Calculated properties

Cs2RbNa3As2 (space group No. 166); r2SCAN+SOC (remark: doubtful: the cell and its end members may not have kept one structure); energy of mixing ΔE_mix (reference states: Cs3Na3As2 and Rb3Na3As2, both in space group R-3m) 16.93 meV/atom